amorphous InGaZnO4, O atom (bonded to 3 In; 3.78 Å from the defect) at interstitial H (charge -1; as H on metal; nearest metals In at 1.8 Å, In at 1.8 Å, Ga at 2.7 Å, Ga at 3.1 Å and In at 3.2 Å) | LAK on r2SCAN geometries (remark: such values missed their lab check; a learned potential made the glass; usually not the lowest form at this charge) | quadrupole coupling C_Q of ¹⁷O: 4.70 MHz